DFT results

Calculations on a surface F atom (bonded to Hf, and to Hf of the adsorbate; 0.4 Å above the adsorbate-free surface's top heavy atom) beside intact adsorbed Hf(NEtMe)4 on fluorinated monoclinic HfO2(-111), with 18.3 F per nm² (coverage 0.76 per nm²) with r2SCAN on r2SCAN+rVV10 geometries (remark: the surface is metastable, as it has a lower form; a bond of the surface opens) yield a ground-state Bader charge of F of -0.74 e and a F Bader charge (core-hole state, incl. hole charge) of -0.01 e.

With PBEsol on r2SCAN geometries, we obtain for an extra Ir atom in phosphosilicate glass with one P to eight Si (charge +3, Fermi level at mid-gap, mean over cells' lowest sites) (remark: not checked against measurements; the glass is a bond-switching model) an incorporation energy with respect to bulk Ir of 10.44 eV and an insertion energy relative to an isolated Ir atom of 2.06 eV.

Calculations on the band of the Si-O stretch of O bonded to Hf and Si (mixed with the symmetric Hf-O stretch of O bonded to Hf and Si; motion of the slab's own bonds; the higher in wavenumber of 2 such; one mode per cell) at the reacting site after the step (O)2HfCl2* + H2O → (O)2HfCl(OH)* + HCl (earlier: HfCl4 binds at O-H and loses Cl as HCl, then the grafted group loses Cl as HCl to another O-H) on amorphous SiO2 slab bearing 4.1 OH per square nanometer of surface (A_cell = 1.5 nm²) with DFT-PBEsol (remark: not checked against measurements; one small patch, and a learned potential made the glass; the product may have lower forms) yield an IIR per cell (E ⊥ surface) of 310 km/mol.

Calculations on diffusion of the pair of substitutional Al and a vacancy on Ta sites along the Σ7 (21-30) twin boundary in WC-type TaN with RPBE (remark: not checked against measurements; not relaxed in its magnetic state) yield a point-defect segregation energy from bulk TaN (negative if exothermic) of -1.09 eV.